DFT results

[r2SCAN ΔSCF on HSE06 geometries] 4H-SiC(112̄0)/SiO₂ interface structure, O atom (bonded to 2 Si at 1.63 to 1.64 Å with an angle of 129°; 2.7 Å from the defect's centre; 0.5 Å into the amorphous SiO2 from the interface) at N on C's site with added H (charge 0; 2.1 Å into the 4H-SiC from the interface) in a stack (remark: atoms' shifts narrowly missed their lab check; one small model of the interface): change in the same atom's O 1s binding energy on introducing the defect = 0.24 eV
[r2SCAN ΔSCF] amorphous In-Ga-Zn oxide (In:Ga:Zn = 5:1:6), O atom (neighbours Zn at 1.91 Å (which has 5 O), Zn at 1.93 Å (5 O), Zn at 1.95 Å (5 O), Ga at 2.08 Å (5 O); 3.65 Å from the defect) at an O vacancy holding one H (charge +1; as H on metal; the missing O was bonded to 2 In and 2 Zn; nearest metals Zn at 2.0 Å, In at 2.1 Å, In at 2.1 Å, Ga at 3.7 Å and Ga at 3.7 Å) (remark: not checked against measurements; a learned potential made the glass; includes a lasting rearrangement of the glass; without the cell's charged background, about 0.2 eV higher per unit of positive charge): core-electron binding energy shift ΔCEBE of O 1s from the O mean in the defect-free film = -0.36 eV
[HSE06 ΔSCF on r2SCAN+rVV10 geometries] pristine p(2×2)-reconstructed Ge(100) with buckled dimers, O atom (bonded to C, and to Ge of the surface) of intact adsorbed EtCOOH, coverage 0.78 per nm² (remark: not checked against measurements; less sure, as electrons probably drifted into a level that the hole pulls down): O 1s core-electron binding-energy shift relative to molecular propanoic acid in the gas phase, O bound to C = -0.20 eV
[PBEsol ΔSCF on r2SCAN+rVV10 geometries] clean (001) face of TiSi₂ in the C54 structure, O atom (bonded to Si and Ti of the surface) of reacted Co(CO)3(NO) (split into C3CoO3 (on Si and Ti), N (on Si and Ti) and O (on Si and Ti)), coverage 0.64 per nm² (remark: not checked against measurements; the thin slab distorts; the surface is metastable, as it has a lower form; other products may be lower): O 1s binding energy shift relative to O bonded to N in gas-phase Co(CO)₃(NO) (work function of the adsorbate-free surface added) = -6.31 eV
[PBEsol ΔSCF on r2SCAN+rVV10 geometries] bare NiSi (010) substrate (Pnma axes, b < a, c), O atom (bonded to C and Ti) of intact adsorbed Ti(OiPr)4, coverage 0.44 per nm² (remark: not checked against measurements; the thin slab distorts; the surface is metastable, as it has a lower form; partly dissociated, with a bond stretched by over 18%): core-level O 1s binding-energy shift (relative to O bonded to C and Ti in gaseous Ti(OiPr)4, after adding the adsorbate-free surface's work function) = 0.18 eV
[r2SCAN ΔSCF] amorphous gallium zinc oxide with an atomic Ga:Zn ratio of 1:2, O atom (neighbours Ga at 1.83 Å (which has 4 O), Zn at 1.92 Å (3 O), Zn at 2.03 Å (4 O); 2.67 Å from the defect) at an O vacancy holding one H (charge -1; as H on metal; the missing O was bonded to 1 Ga and 3 Zn; nearest metals Zn at 1.3 Å, Ga at 1.7 Å, Zn at 2.0 Å, Zn at 2.1 Å and Zn at 3.2 Å) (remark: not checked against measurements; a learned potential made the glass; it may ionize in a larger cell; metals trap two of the electrons, and in HSE06 such forms are almost never as stable as charge +1; without the cell's charged background, about 0.2 eV higher per unit of positive charge): core-electron binding energy shift ΔCEBE of O 1s from the O mean in the defect-free film = -0.90 eV
[LAK ΔSCF on r2SCAN geometries] W(001)/o-Hf₀.₅Zr₀.₅O₂/W(001) capacitor, O atom (bonded to 2 Zr at 2.13 to 2.31 Å and 2 Hf at 2.17 to 2.30 Å; 3.5 Å from the defect's centre; 4.1 Å into the orthorhombic Hf0.5Zr0.5O2 from the electrode's outer plane that the polarization points away from) at interstitial H (1.5 Å into the orthorhombic Hf0.5Zr0.5O2 from the electrode's outer plane that the polarization points away from) in a stack (remark: atoms' shifts narrowly missed their lab check; one small model of the interface): change in the same atom's O 1s binding energy on introducing the defect = 0.03 eV
[r2SCAN ΔSCF on r2SCAN+rVV10 geometries] bare anatase TiO2(101), O atom (bonded to O and 2 Ti of the surface) of adsorbed atomic O, coverage 0.86 per nm² (remark: not checked against measurements): E_B(O 1s) − E_B(O 1s of O bonded to 2 H in gas-phase H₂O) = -1.83 eV, initial-state contribution to the oxygen 1s chemical shift from oxygen with 2 bonded hydrogen neighbours in H₂O vapour = 2.63 eV, screening term in ΔE_B(O 1s) relative to O bound to 2 H in H₂O(g) = -4.46 eV
[PBEsol ΔSCF on r2SCAN+rVV10 geometries] hydroxylated rutile SnO₂(110), 4.7 OH_t and 4.7 OH_b per nm², O atom (in HO2; bonded to H and O; accepting an H bond from O, donating an H bond to O) of the adsorbed product of the step OH* + H2O2 → OOH* + H2O, coverage 0.78 per nm² (remark: not checked against measurements; the product may have lower forms): O 1s BE shift (ref. O bound to H and O in H₂O₂ gas) = -2.52 eV
[HSE06 ΔSCF on r2SCAN geometries] amorphous indium zinc oxide with an atomic In:Zn ratio of 5:1, O atom (neighbours In at 2.15 Å (which has 5 O), In at 2.19 Å (6 O), In at 2.19 Å (6 O), In at 2.38 Å (6 O); 3.39 Å from the defect) at an O vacancy holding one H (charge +1; as H on metal; the missing O was bonded to 2 In and 1 Zn; nearest metals Zn at 1.9 Å, In at 2.2 Å, In at 2.6 Å, Zn at 2.7 Å and In at 3.3 Å) (remark: not checked against measurements; a learned potential made the glass; includes a lasting rearrangement of the glass; without the cell's charged background, about 0.2 eV higher per unit of positive charge): core-electron binding energy shift ΔCEBE of O 1s from the O mean in the defect-free film = -0.22 eV
[r2SCAN ΔSCF] amorphous indium zinc oxide with an atomic In:Zn ratio of 1:5, O atom (neighbours Zn at 1.95 Å (which has 4 O), Zn at 1.95 Å (4 O), Zn at 2.03 Å (5 O), Zn at 2.29 Å (4 O); 3.33 Å from the defect) at an O vacancy holding one H (charge +1; as H on metal; the missing O was bonded to 1 In and 3 Zn; nearest metals Zn at 2.1 Å, Zn at 2.2 Å, Zn at 2.4 Å, In at 2.4 Å and Zn at 3.1 Å) (remark: not checked against measurements; a learned potential made the glass; without the cell's charged background, about 0.2 eV higher per unit of positive charge): core-electron binding energy shift ΔCEBE of O 1s from the O mean in the defect-free film = 0.05 eV
[HSE06 ΔSCF] Hf0.5Zr0.5O2/SiO2 on Si(001), O atom (bonded to 1 H at 0.97 Å, 1 Si at 1.70 Å and 1 Zr at 2.22 Å; bonded to the added H; 2.3 Å into the amorphous SiO2 from the SiO2/Hf0.5Zr0.5O2 interface nearest the channel's lower face) at interstitial H (charge +1; 2.8 Å into the amorphous SiO2 from the SiO2/Hf0.5Zr0.5O2 interface nearest the channel's lower face) in a stack (remark: atoms' shifts narrowly missed their lab check; one small model of the interface): ΔBE of O 1s (reference: mean line inside the a-SiO₂ on top of the channel, defect absent) = 1.52 eV
[HSE06 ΔSCF on r2SCAN geometries] amorphous indium zinc oxide with an atomic In:Zn ratio of 2:1, O atom (neighbours Zn at 2.06 Å (which has 4 O), In at 2.14 Å (3 O), In at 2.18 Å (6 O), In at 2.22 Å (6 O); 2.82 Å from the defect) at an O vacancy holding one H (charge -1; as H on metal; the missing O was bonded to 3 In; nearest metals In at 1.8 Å, In at 2.1 Å, In at 2.7 Å, In at 3.5 Å and In at 3.6 Å) (remark: not checked against measurements; a learned potential made the glass; it may ionize in a larger cell; metals trap two of the electrons, and in HSE06 such forms are almost never as stable as charge +1; without the cell's charged background, about 0.2 eV higher per unit of positive charge): core-electron binding energy shift ΔCEBE of O 1s from the O mean in the defect-free film = -0.03 eV
[PBEsol ΔSCF on r2SCAN+rVV10 geometries] a-Si₂N₂O terminated by NH₂ (1.7 nm⁻²), OH (3.4 nm⁻²) and NH (3.4 nm⁻²), O atom (in O2; bonded to O, and to Si of the surface) of reacted O3 (split into O2 (on Si) and H2NO (with NH2 from the slab, with no bond to the surface)), coverage 0.85 per nm² (remark: not checked against measurements; one small patch, and a learned potential made the glass; the surface is metastable, as it has a lower form; other products may be lower): O 1s BE shift (reference: O attached to O in O₃ vapor) = -3.60 eV
[r2SCAN ΔSCF on HSE06 geometries] layer of (001)-oriented m-HfO₂ with an amorphous SiO₂ underlayer, O atom (bonded to 2 Si at 1.63 to 1.98 Å and 1 Hf at 2.16 Å; 2.5 Å from the defect's centre; 0.7 Å into the amorphous SiO2 from the interface) at interstitial H (charge -1; 3.1 Å into the amorphous SiO2 from the interface) in a stack (remark: atoms' shifts narrowly missed their lab check; one small model of the interface; includes this model's interface dipole): E_B(O 1s) − mean E_B(O 1s, interior of defect-free monoclinic HfO₂) = 0.73 eV
[r2SCAN ΔSCF] amorphous gallium zinc oxide with an atomic Ga:Zn ratio of 1:1, O atom (neighbours Ga at 1.84 Å (which has 4 O), Zn at 1.90 Å (4 O), Zn at 1.92 Å (5 O)), defect-free, quenched sample 4 (remark: not checked against measurements; a learned potential made the glass): core-electron binding energy shift ΔCEBE of O 1s from the O mean in the defect-free film = -0.03 eV
[HSE06 ΔSCF on r2SCAN+rVV10 geometries] hydroxylated α-Al₂O₃(0001) slab carrying 15.3 bridging OH groups per square nanometer of surface, O atom (in C9H21O3Ti; bonded to C and Ti; accepting an H bond from O; one of 3 alike) of the adsorbed product of the step O-H* + Ti(OiPr)4 → O-Ti(OiPr)3* + iPrOH, coverage 0.73 per nm² (remark: not checked against measurements; the product may have lower forms): O 1s binding energy shift referenced to the O bonded to C and Ti in gas-phase TTIP = -1.49 eV
[r2SCAN ΔSCF on HSE06 geometries] SiO₂ on polar GaN surfaces, O atom (bonded to 1 Si at 1.59 Å and 1 Ga at 1.78 Å with an angle of 123°; 2.8 Å from the defect's centre; 1.5 Å into the amorphous SiO2 from the interface at the N face (000-1) of GaN) at an N dangling bond (backed by three Ga) with S in place of the N (charge 0; 0.4 Å into the GaN from the interface at the N face (000-1) of GaN) in a stack (remark: atoms' shifts narrowly missed their lab check; one small model of the interface): O 1s XPS peak shift toward higher binding energy from the average position inside the amorphous SiO₂ before the defect is introduced = -1.49 eV
[r2SCAN ΔSCF on HSE06 geometries] a-SiO₂/a-InGaZnO₄ stack (model 2), O atom (bonded to 1 H at 0.97 Å, 1 Ga at 1.83 Å and 1 In at 2.23 Å; bonded to the added H; 2.0 Å into the amorphous InGaZnO4 from the interface) at an O vacancy with added H (charge +3; 2.4 Å into the amorphous InGaZnO4 from the interface) in a stack (remark: atoms' shifts narrowly missed their lab check; one small model of the interface; includes a wider rearrangement of the stack; an unsure alignment; atoms move off their sites; the passivant doesn't stay bonded at the defect): change in the same atom's O 1s binding energy on introducing the defect = 1.93 eV
[HSE06 ΔSCF on r2SCAN geometries] amorphous In-Ga-Zn oxide (In:Ga:Zn = 1:1:2), O atom (neighbours Ga at 1.93 Å (which has 4 O), Zn at 1.97 Å (3 O), Zn at 1.99 Å (4 O), Zn at 2.05 Å (4 O); 2.57 Å from the defect) at an O vacancy holding one H (charge +1; as H on metal; the missing O was bonded to 2 In and 2 Zn; nearest metals Zn at 1.7 Å, In at 2.2 Å, In at 2.5 Å, Zn at 2.7 Å and Ga at 3.2 Å) (remark: not checked against measurements; a learned potential made the glass; without the cell's charged background, about 0.2 eV higher per unit of positive charge): core-electron binding energy shift ΔCEBE of O 1s from the O mean in the defect-free film = 0.99 eV
[r2SCAN ΔSCF on r2SCAN+rVV10 geometries] bare hexagonal La2O3(0001), surface O atom (bonded to 4 La; 0.8 Å below the adsorbate-free surface's top heavy atom) beside reacted HCOOH (split into CHO2 (on La) and H (on O)), coverage 0.83 per nm² (remark: its lab check passed, but had no case like this; the substrate's O line converged slowly; other products may be lower; a little less sure, as it converged slowly): binding energy offset of the oxygen 1s photoemission peak from the substrate's own peak = -0.11 eV, O 1s core-level shift from the substrate line (final-state part only) = 0.16 eV
[LAK ΔSCF on r2SCAN geometries] amorphous In-Ga-Zn oxide (In:Ga:Zn = 1:1:4), O atom (neighbours Ga at 1.92 Å (which has 4 O), Zn at 1.96 Å (4 O), Zn at 2.03 Å (3 O), Zn at 2.15 Å (5 O); 2.89 Å from the defect) at an O vacancy (charge 0; the missing O was bonded to 1 Ga and 2 Zn; nearest metals Ga at 1.5 Å, Zn at 1.7 Å, Zn at 2.2 Å, Zn at 3.1 Å and Zn at 3.2 Å) (remark: not checked against measurements; a learned potential made the glass): core-electron binding energy shift ΔCEBE of O 1s from the O mean in the defect-free film = 0.17 eV
[PBEsol ΔSCF on HSE06 geometries] orthorhombic Hf0.5Zr0.5O2(100) on amorphous SiO2, O atom (bonded to 1 Si at 1.62 Å, 1 Hf at 2.07 Å and 1 Zr at 2.45 Å; 3.1 Å from the defect's centre; 0.1 Å into the orthorhombic Hf0.5Zr0.5O2 from the interface) at an O vacancy with added F (charge -1; 0.7 Å into the orthorhombic Hf0.5Zr0.5O2 from the interface) in a stack (remark: atoms' shifts narrowly missed their lab check; one small model of the interface; the alloy is an ordered stand-in): change in the same atom's O 1s binding energy on introducing the defect = -0.41 eV, contribution of initial-state effects to the oxygen 1s XPS shift compared with the same atom without the defect = -0.33 eV, O 1s chemical shift due to final-state effects, relative to the same atom in the defect-free system = -0.08 eV
[r2SCAN ΔSCF on HSE06 geometries] bilayer of a-HfO₂ on top of a-InGaZnO₄, O atom (bonded to 3 Hf at 2.10 to 2.13 Å; 4.4 Å from the defect's centre; 4.4 Å into the amorphous HfO2 from the interface) at interstitial O (charge -2; 5.8 Å into the amorphous HfO2 from the interface) in a stack (remark: atoms' shifts narrowly missed their lab check; one small model of the interface; includes a wider rearrangement of the stack; atoms move off their sites): O 1s XPS peak shift toward higher binding energy from the average position inside the amorphous HfO₂ before the defect is introduced = 0.15 eV